{"compound": "XeF₂/β-Ga₂O₃(010) adsorption system, bare surface", "system": "molecularly adsorbed at 0.73 per nm²", "method": "ωB97M-V//r²SCAN+rVV10", "remark": "not checked against measurements; the surface is metastable, as it has a lower form; at best metastable, as a reacted form is lower in r2SCAN+rVV10", "adsorption energy (negative if bound) [eV]": -1.22}
{"compound": "cyclo-[CH(SiCl₃)CHCHCHCH] on Si-terminated Mo₅Si₃(110)", "method": "optB88-vdW//rev-vdW-DF2", "remark": "the same calculation in rev-vdW-DF2 missed its lab check", "adsorption energy (negative if bound) [eV]": -1.68, "formation energy (against HCl(g), SiH4(g), CH4(g) and H2(g)) [eV]": 1.64}
{"compound": "GeH₄ on GaN(0001) terminated by a 3:1 mix of NH₂ and NH₃ on the top Ga atoms", "system": "molecularly adsorbed at 0.95 per nm²", "method": "rev-vdW-DF2//r²SCAN+rVV10", "remark": "not checked against measurements; the slab has an unscreened polarization field", "adsorption energy (negative if bound) [eV]": -0.18}
{"compound": "Si3H8 adsorbed on Si-terminated IrSi(011) (axes b < a < c) precovered with 4.4 PF3 per nm²", "system": "A = 1.57 nm²", "method": "RPBE//rev-vdW-DF2", "remark": "the same calculation in rev-vdW-DF2 missed its lab check on clean surfaces", "adsorption energy (negative if bound) [eV]": 0.20}
{"compound": "Rh(hfac)(CO)2 adsorbed on Rh(211) precovered with 1.1 hfac per nm²", "system": "1.78 nm² cell, hfac: hexafluoroacetylacetonate", "method": "optB88-vdW//rev-vdW-DF2", "remark": "the same calculation in rev-vdW-DF2 missed its lab check on clean surfaces", "adsorption energy (negative if bound) [eV]": -3.36}
{"compound": "MoO2Cl2 adsorbed on Si-terminated tetragonal MoSi2(112) precovered with 6.5 CH3 per nm²", "system": "1.24 nm² cell", "method": "optB88-vdW//rev-vdW-DF2", "remark": "the same calculation in rev-vdW-DF2 missed its lab check on clean surfaces; the surface itself rearranges; the layer rearranges into a higher form than its reference, and a lower one may exist; it may split as it lands; the layer has a lower arrangement that the search missed; may include a further rebuilding of the surface", "adsorption energy (negative if bound) [eV]": -2.67}
{"compound": "adsorbed SF₆ on a bare monoclinic HfO₂ (001) surface", "system": "molecularly adsorbed at 0.95 per nm²", "method": "RPBE-D3//r²SCAN+rVV10", "remark": "not checked against measurements; the surface is metastable, as it has a lower form", "adsorption energy (negative if bound) [eV]": -0.09}
{"compound": "NiCp(NO) adsorbed on Ni/Si-terminated NiSi(111) precovered with 2.6 H per nm²", "system": "1.16 nm² cell", "method": "optB88-vdW//rev-vdW-DF2", "remark": "the same calculation in rev-vdW-DF2 missed its lab check on clean surfaces", "adsorption energy (negative if bound) [eV]": -2.37, "change in adsorption energy from the clean surface (positive if weaker) [eV]": 0.49}
{"compound": "HF on Co/Si-terminated CoSi₂(110)", "method": "RPBE//rev-vdW-DF2", "remark": "the same calculation in rev-vdW-DF2 missed its lab check", "adsorption energy (negative if bound) [eV]": -0.05}
{"compound": "SiMe3(NMe2) adsorbed on bare TaC(100)", "system": "molecularly adsorbed at 0.78 per nm²", "method": "vdW-DF2", "remark": "the same calculation in r2SCAN+rVV10 missed its lab check", "adsorption energy (negative if bound) [eV]": -0.75}
{"compound": "CH₃ adsorbate on Ru(0001) predosed with 1.3 dmbd per square nanometre", "system": "1.59 nm² cell, dmbd: 2,3-dimethylbutadiene", "method": "rev-vdW-DF2", "remark": "this method missed its lab check on clean surfaces", "adsorption energy (negative if bound) [eV]": -2.34}
{"compound": "Pt(CH₂CHCH₂)₂ adsorbed on Si-terminated PtSi(011) (axes b < a < c) with 5.7 I per nm² adsorbed beforehand", "system": "A = 1.58 nm²", "method": "RPBE//rev-vdW-DF2", "remark": "the same calculation in rev-vdW-DF2 missed its lab check on clean surfaces; the surface itself rearranges; the layer rearranges into a higher form than its reference, and a lower one may exist; an adsorbed state may be short-lived", "adsorption energy (negative if bound) [eV]": 2.56, "change in adsorption energy from the clean surface (positive if weaker) [eV]": 4.97}